Computed values

PBE gives Ge3Si [P3m1, No. 156] a lattice constant a of 4.005 angstrom and a unit cell dimension c of 19.83 angstrom.

PBE predicts that hexagonal vanadium diboride(11-20) (9.0 Å slab) has a work function Φ of 5.2 eV. In the lab, VB2 (P6/mmm) shows a work function of 3.88 eV (probably effective work function, type uncertain, thermionic emission).